According to PBE0-D3(BJ)//ωB97X-D3(BJ), the gas-phase dissociative ionization e⁻ + MeCpH → C5H5⁺ (SMILES [C]1=CC=CC1) + CH3 + 2 e⁻ (parent molecule: 1-methylcyclopentadiene) (remark: a ground state's spin is unsure) has a 0 K thermochemical threshold energy of 12.92 eV.
According to RPBE ΔSCF on r2SCAN+rVV10 geometries, a C atom (bonded to 3 H and Al, and to Ti of the surface) of intact adsorbed AlMe2Cl on TiN(100) (clean surface) (at a coverage of 0.86/nm²) (remark: its lab check passed, but had no case like this) has a C 1s binding energy (referenced to the Fermi level, calibrated to one measured line) of 284.44 eV.
At the HSE06 ΔSCF on r2SCAN+rVV10 geometries level, a surface O atom (bonded to 2 Si; 2.7 Å below the surface's top heavy atom; one of 16 alike) of α-cristobalite-type SiO₂(101) with a surface OCH₃ concentration of 4.9 × 10¹⁸ m⁻² (remark: its lab check passed, but had no case like this) shows an E_B(O 1s) (E_vac = 0, calibrated to one experimental line) of 536.94 eV and an O 1s core-level shift with respect to the substrate line of 0.14 eV.
According to RPBE + defect scattering theory, chlorine at an interstitial site in Al₃Ru₂ in I4/mmm (remark: not checked against measurements) has an orientationally averaged specific residual resistivity (dilute limit) of 57.5 μΩ cm per at.%.
According to rev-vdW-DF2, a bilayer of PtSSe (S-Pt-Se from the bottom) on H-MoTe2 sliding from AbA BaC to AbA CbA stacking (bottom-up stacking notation, uppercase anions, strained into a commensurate 1×1 cell) (remark: not checked against measurements) has a lattice constant of 3.573 Å, a change in the electrostatic potential rise from the vacuum below to the vacuum above of -124.5 mV and a switchable out-of-plane polarization P_2D (half the absolute change in dipole per area) of 0.551 pC/m.
According to HSE06-D3(BJ)//r2SCAN+rVV10, the reaction Hf* + 4 Cl* + 2 N2H4(g) → Hf vacancy + HfCl4(N2H4)2(g) at a top Hf atom (originally bonded to 4 O and 3 Cl) on Cl-terminated (1̄11) surface of monoclinic HfO₂ with 9.2 Cl atoms per nm² (periodic surface cell, 1.31 nm² in area) (remark: not checked against measurements; includes the strain of a crowded layer; may include a rearrangement of the surface) has an overall energy of reaction per atom etched of -0.30 eV.
According to B2GP-PLYP-D3(BJ)//ωB97X-D3(BJ), the gas-phase dissociation InMe3(py) → InMe2(py) + CH3 (py: pyridine) (remark: not checked against measurements) has a bond strength (BDE, 0 K) of 2.77 eV.
At the LDA on r2SCAN geometries level, slip by 1/2[1-10] on (111) in indium(III) phosphide in F4̄3m (shuffle set, free-hole concentration of 10×10²⁰ cm⁻³) (remark: not checked against measurements) shows a γ_usf, relaxed parallel as well as perpendicular to the slip plane of 799 mJ/m².